Computed values

4H-silicon carbide, F interstitial defect complexed with a B-for-C substitution, 4H polytype, charge -1, spin 1/2, on the quasi-cubic site of C, about Cs symmetry, nucleus: Si with 3 C at 1.87 to 1.90 Å and 1 B at 1.91 Å, 1.91 Å from the atom with the most spin / PBEsol on HSE06 geometries (remark: this charge is never the stable one) / atomic spin population (Voronoi partitioning): 0.043 electrons
m-hafnium oxide, Zr-for-Hf substitution complexed with a Ti-for-Hf substitution, charge +1, spin 1/2, about C1 symmetry, nucleus: Ti with 7 O at 1.88 to 2.24 Å, part of the defect, 2.06 Å from the atom with the most spin / HSE06 / atomic spin population (Voronoi partitioning): -0.035 electrons / local s-channel spin population (PAW-sphere projection): -0.002 electrons / net p-electron spin within the atom's projector augmented-wave sphere: -0.003 electrons / d-orbital spin population in the atom's PAW sphere: -0.035 electrons
ordered Hf0.5Zr0.5O2 (#7), Rh-for-Hf substitution, polar orthorhombic phase, Hf and Zr in alternate (001) planes, charge 0, spin 1/2, about C1 symmetry, nucleus: Zr with 7 O at 2.08 to 2.30 Å, 3.65 Å from the atom with the most spin / DD-PBE0 on HSE06 geometries / atomic spin population (Voronoi partitioning): 0.003 electrons
zinc blende gallium arsenide (#216), Ga vacancy defect complexed with a Te-for-As substitution, charge 0, spin 1, about C3v symmetry, nucleus: Te with 3 Ga at 2.64 Å, part of the defect, 3.68 Å from the atom with the most spin / HSE06 (remark: the ground state is unsure; probably depends on the cell's size) / atomic spin population (Voronoi partitioning): 0.016 electrons / local s-channel spin population (PAW-sphere projection): -0.001 electrons / net p-electron spin within the atom's projector augmented-wave sphere: 0.010 electrons / d-orbital spin population in the atom's PAW sphere: 0.003 electrons